Simulation summary

At the DFT (r2SCAN) level, YCuSe2 (Pnma) shows a valence-band separation Ev1 − Ev2 of 0.00 eV.
According to DFT (r2SCAN), monoclinic Bi2Mo3O12 (dibismuth trimolybdenum dodecaoxide) (C2/c) has a valence-band separation Ev1 − Ev2 of 0.14 eV.
At the DFT (r2SCAN) level, orthorhombic BaF4OTi (Pbcm) shows a valence-band separation Ev1 − Ev2 of 0.00 eV.
At the r2SCAN+rVV10 level, trigonal Cl6Cs2IrLi (P-3m1) shows a valence-band separation Ev1 − Ev2 of 0.00 eV.
According to DFT (r2SCAN), orthorhombic KLaO4Si (Pnma) has a valence-band separation Ev1 − Ev2 of 0.00 eV.
According to r2SCAN+rVV10, RbBeGaBr4 (P21/m) has a valence-band separation Ev1 − Ev2 of 0.16 eV.
At the DFT (r2SCAN) level, Sr2HgF6 (Immm) shows a valence-band separation Ev1 − Ev2 of 0.08 eV.
At the r2SCAN+rVV10 level, Rb2CuCl3 (Pnma) shows a valence-band separation Ev1 − Ev2 of 0.00 eV.
At the r2SCAN+rVV10 level, hexagonal C6H6N9Na3O3 (sodium tricyanomelaminate trihydrate) (P-62c) shows a valence-band separation Ev1 − Ev2 of 0.01 eV.
At the DFT (r2SCAN) level, trigonal ErLu2N3 (P-3m1) shows a valence-band separation Ev1 − Ev2 of 0.00 eV.
At the r2SCAN+rVV10 level, tetragonal AsCdCs (P4/nmm) shows a valence-band separation Ev1 − Ev2 of 0.00 eV.
According to r2SCAN+rVV10, orthorhombic NiPt2Rb2Se4 (Fmmm) has a valence-band separation Ev1 − Ev2 of 0.31 eV.
According to DFT (r2SCAN), orthorhombic MgO4PdZn (Imma) has a valence-band separation Ev1 − Ev2 of 0.29 eV.
At the DFT (r2SCAN) level, chalcopyrite magnesium germanium phosphide shows a valence-band separation Ev1 − Ev2 of 0.15 eV.
At the DFT (r2SCAN) level, Cs2Rb4Be2O5 (C2/m) shows a valence-band separation Ev1 − Ev2 of 0.01 eV.
According to DFT (r2SCAN), hexagonal ordered Rb0.5K0.5ScS2 (P-6m2) has a valence-band separation Ev1 − Ev2 of 0.00 eV.